Simulation summary

r2SCAN on HSE06 geometries run on cubic boron nitride, Mg_B–Mg_B pair, charge 0, spin 1, about C2v symmetry, nucleus: B with 4 N at 1.47 to 1.59 Å, 1.47 Å from the atom with the most spin, mean of 2 alike (remark: probably depends on the cell's size; the sign means little, as η is near 1) finished: quadrupole coupling eQVzz/h of ¹¹B = 0.52 MHz